Crystal; System; Method; Remark; Log10 of the net rate per site in s⁻¹, ignoring competing reactions (150 °C); Log10 of the net rate per site in s⁻¹, ignoring competing reactions (250 °C); Log10 of the net rate per site in s⁻¹, ignoring competing reactions (350 °C)
bare Ru(0001) slab; "reaction [C4H9S]* + Ta(NtBu)(NMe2)3 → NMe2* + [C4H9S]Ta(NtBu)(NMe2)2 (Ta(NtBu)(NMe2)3 = (tert-butylimido)tris(dimethylamido)tantalum) at a full inhibitor layer of butanethiol (bound by BuSH → C4H9S* + ½ H2; 5.7 per nm²), less one molecule per cell,, in-plane cell area 1.57 nm², pressure of the gas 10 Pa"; transition-state theory on r²SCAN+rVV10; "not checked against measurements; from a constrained structure, not a true saddle; the final products' energy is unknown; with estimated vibrations"; -55.2; -45.9; -39.6